Simulation summary

Formula	System	Functional	Remark	Energy with respect to the AbbA BaC stacking configuration [meV per unit cell]	Interlayer spacing d (between the facing atomic planes) [angstrom]	Potential step (top vacuum minus bottom vacuum) [mV]	Rigid-layer shear mode frequency [cm^-1]	Wavenumber of the rigid-layer breathing mode [cm^-1]
antiparallel bilayer of CdI2-type ZnCl2 on GaS in AbbA CbA stacking	sites labeled bottom to top, uppercase for anions and lowercase for cations, strained to the same lattice parameter	optB86b-vdW	not checked against measurements	-0.66	3.107	86.2	16.9	33.0